In2AsP [I-42d], (110) surface / r²SCAN+rVV10 / ionization potential: 5.3 eV
ThTe4(101) surface [I422] / r²SCAN+rVV10 / ionization potential: 5.0 eV
Cs2HfTe3(100) surface [Cmcm] / r²SCAN+rVV10 / ionization potential: 3.6 eV
AuVO4 [P4/n], (001) surface / r2SCAN / ionization potential: 7.7 eV
Sm(SeO4)(OH) [P-1], (001) surface / r²SCAN+rVV10 (remark: 4f levels left out) / ionization potential: 8.3 eV
AgCu2VTe4(001) surface [P-42m] / r²SCAN+rVV10 / ionization potential: 4.3 eV
fergusonite YNbO4(010) surface [C2/c] / r2SCAN / ionization potential: 7.8 eV
Sr3IrO6(112) surface [P2_1/c] / r2SCAN / ionization potential: 4.4 eV
LiSrAlN2(102) surface [P2_1/c] / r2SCAN / ionization potential: 2.7 eV
Ca2ScAlO5 [Pnma], (001) surface / r2SCAN / ionization potential: 6.1 eV
Ag2AlTe3(010) surface [Cc] / r2SCAN / ionization potential: 4.5 eV
PtSiS(100) surface [P2_13] / r²SCAN+rVV10 / ionization potential: 5.7 eV